Computed values

Mg-Pd-Al compound MgPd5Al2 [No. 139]
functional: PET-OMat-S (machine-learned potential)
VRH shear modulus G: 52.55 GPa
Young's modulus (Voigt–Reuss–Hill average): 139.0 GPa
elastic stiffness constant C11: 189.1 GPa
elastic stiffness constant C12: 93.86 GPa
elastic stiffness constant C13: 111.4 GPa
elastic stiffness constant C33: 163.4 GPa

La3AsS [No. 11]
functional: GGA-PBEsol
E_f: -1.45 eV atom⁻¹